r²SCAN+D4 run on NbIO2F4 (C2) finished: heat of formation = -2.31 eV/atom
DFT (r2SCAN) run on CaZr2S4 (C2/m) finished: heat of formation = -1.99 eV/atom
r²SCAN+rVV10 run on LaPd (Cmcm) finished: heat of formation = -0.82 eV/atom [observed: formation enthalpy -0.79 eV/atom (298 K, high temperature calorimetry)]
r²SCAN+rVV10 run on cesium tetraperoxotantalate (I-42m) finished: heat of formation = -1.63 eV/atom